With DFT (PBEsol), we obtain for TiC (I4/mmm) an electronic DOS in a window of about ±0.4 eV centered on the Fermi energy of 0.161 states/eV per atom, an intraband plasma frequency ωp (isotropic average) of 3.563 eV, a Drude ħω_p (ab-plane component) of 3.576 eV, a free-carrier plasma energy in the c direction of 3.537 eV, a ⟨ρλ⟩ (orientational average) of 23.89 10⁻¹⁶ Ω m² and an in-plane ρλ product of 23.81 10⁻¹⁶ Ω m².

Calculations on niobium incorporated on the tantalum sublattice (Nb_Ta) in tantalum silicide (Ta2Si) (I4/mcm) (sublattice concentration 1/16) with r2SCAN meta-GGA yield an electronic DOS in a window of about ±0.4 eV centered on the Fermi energy of 0.548 states/eV per atom.